DFT results

Task: estimate the DFT-r2SCAN result for orthorhombic NbNi$_2$B$_4$ in Immm, orthorhombic.
Answer: formation enthalpy -0.5 eV atom⁻¹

Task: estimate the DFT-r2SCAN result for cubic MgPt$_6$Sb in Fm-3m, cubic.
Answer: formation enthalpy -0.4 eV atom⁻¹

Q: What does DFT-r2SCAN give for Ag5In2Sn2 in P-1?
A: The formation enthalpy is 0.1 eV atom⁻¹.

Task: estimate the DFT-r2SCAN result for Co7Ni3 in Amm2.
Answer: formation enthalpy 0.0 eV atom⁻¹